Formula & System & Functional & Remark & ¹¹⁵In quadrupolar coupling constant C_Q [MHz] & η$_{Q}$ \\
\hline
low-density a-InGaZnO$_{4}$ (ρ = 5.24 g/cm³) & In atom (bonded to 6 O; to 5 O without the defect; 3.64 Å from the defect) at interstitial H (charge -1; as a hydroxyl; nearest metals Zn at 2.5 Å, Ga at 2.5 Å, In at 2.6 Å, In at 2.7 Å and Zn at 3.0 Å) & DFT (r2SCAN) & such values missed their lab check, which had only other elements; a learned potential made the glass; metals trap two of the electrons, and in HSE06 such forms are almost never as stable as charge +1; includes a lasting rearrangement of the glass; the sign means little, as η is near 1 & -193 & 0.95 \\